{"formula": "InP", "case": "(110) slab, t ≈ 12 Å, outermost P atoms replaced with Sb", "xc": "LDA", "calculated E_gap [eV]": 0.3}
{"formula": "WMoS3Se", "sg": "Cm", "case": "Sb substituting for S (site 5 of 6), 8.33% Sb", "xc": "PBE+D3(BJ)", "cell length a [Å]": 25.57, "lattice parameter b [Å]": 3.191, "lattice parameter c [Å]": 5.534, "mean dopant-site bond length (CN = 3) [Å]": 2.760, "relative change in mean atomic volume [%]": 2.453}
{"formula": "VWSi₄", "sg": "Cmmm, no. 65", "case": "(010) slab, slab thickness = 11.7 Å", "xc": "GGA-PBEsol", "electronic DOS in a window of about ±0.2 eV centered on the Fermi energy [states/eV per atom]": 0.599}
{"formula": "rock-salt TiN", "sg": "Fm-3m", "case": "(001) surface, 10.5 Å film", "xc": "GGA-PBEsol", "surface energy σ [J/m²]": 1.5}